First-principles data

Calculations on an iron substitutional on silicon in Ag2SiS3 (space group Cmc2_1, orthorhombic) (1 in 6) with DFT-LDA (remark: doubtful: the moment doesn't fit the electron count, so bands are partly filled on this k-mesh) yield a net μ_spin per cell of 4.334 Bohr magnetons and a largest atomic spin magnetic moment of 3.336 Bohr magnetons.
Calculations on a lanthanum substitutional on strontium in Ba2SrCl6 (space group Immm, orthorhombic) (1 in 4) with r2SCAN meta-GGA yield a net μ_spin per cell of 1 Bohr magnetons and a largest atomic spin magnetic moment of 0.475 Bohr magnetons.
With DFT (PBEsol), we obtain for C substituting for N in AgH3NBr (space group P21/m) (1 in 12) a net μ_spin per cell of 1 Bohr magnetons and a largest atomic spin magnetic moment of 0.159 Bohr magnetons.
With r2SCAN meta-GGA, we obtain for a neutral oxygen vacancy defect (site 1 of 2) in MgV2HfO6 (space group R3, rhombohedral) (40-atom cell) a net μ_spin per cell of 16 Bohr magnetons and a largest atomic spin magnetic moment of 1.765 Bohr magnetons.
Calculations on a strontium substitutional on yttrium in β-Y2Si2O7 (1 in 6) with DFT-LDA yield a net μ_spin per cell of 0.961 Bohr magnetons and a largest atomic spin magnetic moment of 0.165 Bohr magnetons.
With GAM, we obtain for neutral antisite gallium on the chromium sublattice in TaCrGaC (space group P-6m2, hexagonal) (32-atom cell) (remark: doubtful) a net μ_spin per cell of 13.16 Bohr magnetons.
With revTPSS, we obtain for a gallium substitutional on tin in ilmenite-type CaSnO3 (12.5% Ga) a net μ_spin per cell of 1 Bohr magnetons and a largest atomic spin magnetic moment of 0.099 Bohr magnetons.
With r2SCAN meta-GGA, we obtain for a titanium substitutional on scandium in ScInGaN3 (space group P-3m1, trigonal) (1 in 8) (remark: doubtful: the moment doesn't fit the electron count, so bands are partly filled on this k-mesh) a net μ_spin per cell of 0.812 Bohr magnetons and a largest atomic spin magnetic moment of 0.528 Bohr magnetons.
Calculations on a neutral sulfur vacancy defect (3-fold site) in La4MnOS6 (space group P6_3mc, hexagonal) (24-atom cell) with optPBE-vdW (remark: not the ground state; doubtful: the moment doesn't fit the electron count, so bands are partly filled on this k-mesh) yield a net μ_spin per cell of 9.606 Bohr magnetons and a largest atomic spin magnetic moment of 4.029 Bohr magnetons.
With r2SCAN meta-GGA, we obtain for a neutral Sc vacancy in ScAuO3 (space group Cmmm) (30-atom cell) a net μ_spin per cell of 3 Bohr magnetons and a largest atomic spin magnetic moment of 0.453 Bohr magnetons.
Calculations on an erbium substitutional on strontium in SrSiO3 (space group Pm-3m, cubic) (25% Er) with PBEsol+SOC (remark: doubtful) yield a net μ_spin per cell of 2.215 Bohr magnetons, a largest atomic spin magnetic moment of 2.160 Bohr magnetons and a maximum magnitude of the site-projected orbital moment of 2.640 Bohr magnetons.
With r2SCAN meta-GGA, we obtain for a neutral cadmium vacancy defect in Rb2MgCdF6 (space group P4/mmm, tetragonal) (40-atom cell) (remark: doubtful) a net μ_spin per cell of 1.997 Bohr magnetons.